Q: What does PBEsol give for NiAs-type nickel monotelluride (No. 194)?
A: The formation energy is -0.2 eV/atom.
In the lab, it shows a formation enthalpy of -8.52 kcal/mol (NiAs type, 298 K).

Task: estimate the PBEsol result for InAl2GaO6 (No. 146).
Answer: calculated VBM–CBM gap 3.2 eV

Q: What does PBEsol give for AuPTeI (No. 26)?
A: The formation energy is 0.0 eV/atom.

Task: estimate the PW91 result for HfNi2Si2 (No. 139).
Answer: density of states within about 0.2 eV of the Fermi energy 0.515 states/eV per atom

Q: What does SevenNet-l3i5 (machine-learned potential) give for the (100) surface of NaLiGa2Te4 (I-4) (6.8 Å film)?
A: The surface energy per unit area is 0.3 J/m2.

Q: What does PBE give for the (11-20) surface plane of rhombohedral lithium metaniobate (No. 161) (t_film = 10.3 Å) (remark: doubtful: it includes the strain energy of another functional's geometry)?
A: The surface energy per unit area is 0.9 J/m2.

Task: estimate the r2SCAN result for a two-dimensional crystal of romarchite (tin(II) oxide) (3-layer-thick film).
Answer: EA 3.8 eV
In experiments on SnO (P4/nmm), the electron affinity is 3.8 eV (printed film about 4 nm thick, UPS).

Task: estimate the PBE+D3(BJ) result for a neutral S-on-Se antisite in TaWS3Se (P3m1) (24-atom cell, from the pure elements).
Answer: formation energy -0.5 eV